{"compound": "MoS2Te2Ti", "space_group": "P3m1, No. 156", "system": "point defect Sn_Ti, sublattice concentration 1/4", "method": "PBE+D3(BJ)", "density of states within about 0.4 eV of the Fermi energy [states/eV per atom]": 0.391}
{"compound": "CGeSi2", "space_group": "R3m, No. 160", "method": "DFT (PBEsol)", "density of states within about 0.4 eV of the Fermi energy [states/eV per atom]": 0.222}
{"compound": "ordered Hf0.5Ti0.5SSe", "space_group": "Pm, No. 6", "system": "point defect P_S (next to 2 Hf and 1 Ti), sublattice concentration 1/8", "method": "PBE+D3(BJ)", "density of states within about 0.4 eV of the Fermi energy [states/eV per atom]": 0.221}
{"compound": "R8 Ge", "space_group": "R-3, No. 148", "system": "neutral point defect Ge_i, supercell of 32 atoms", "method": "GFN1-xTB (tight binding)", "density of states within about 0.4 eV of the Fermi energy [states/eV per atom]": 0.256}
{"compound": "Cu2Al3", "space_group": "P-1", "system": "neutral Al-on-Cu antisite, 35-atom cell", "method": "r2SCAN meta-GGA", "density of states within about 0.4 eV of the Fermi energy [states/eV per atom]": 0.287}
{"compound": "ordered Sn0.25Ge0.125Si0.625", "space_group": "R3m, No. 160", "system": "neutral point defect Sn_Ge, supercell of 32 atoms", "method": "r2SCAN meta-GGA", "density of states within about 0.4 eV of the Fermi energy [states/eV per atom]": 0.041}
{"compound": "Al6NiPt3", "space_group": "P3m1, No. 156", "system": "point defect Hg_Al (site 1 of 6), with 4.17% mercury", "method": "DFT (PBEsol)", "density of states within about 0.4 eV of the Fermi energy [states/eV per atom]": 0.225}
{"compound": "AgCuNiAl", "space_group": "F-43m", "system": "Pb substituting for Al, 1 in 8", "method": "LAK", "density of states within about 0.4 eV of the Fermi energy [states/eV per atom]": 0.408}